r2SCAN+rVV10 run on clean (0001) surface of β-Si3N4, surface N atom (bonded to 2 Si, and to Si of the adsorbate; 0.2 Å below the adsorbate-free surface's top heavy atom) beside reacted SiH2I2 (split into H2ISi (on N and Si) and I (on Si)), θ = 0.67 nm⁻² (remark: the surface is metastable, as it has a lower form; other products may be lower) finished: shortest N–Si bond length = 1.74 angstrom, distance from N to its farthest bonded Si neighbor = 1.76 angstrom, interatomic distance of the N-Si bond (substrate to adsorbate) = 1.72 angstrom